DFT results

crystal & symmetry & case & method & atomic volume [Å^3/atom] \\
\hline
NaSnP & P4/nmm & - & MACE-MPA-0 (machine-learned potential) & 27.7 \\
MgMn$_{6}$Ga$_{3}$As$_{3}$ & P-6m2 & +1.6% biaxial strain in the (0001) plane & PET-OMat-S (machine-learned potential) & 14.7 \\
ordered Si$_{0.5}$Ge$_{0.25}$Sn$_{0.25}$ & R3m & +3% biaxial strain in the (10-10) plane & PET-MAD-S 1.6 (machine-learned potential) & 25.2 \\
ordered Ga$_{0.375}$Al$_{0.625}$As & P3m1 & -1.2% biaxial strain in the (11-20) plane & DFT (LDA) & 21.9 \\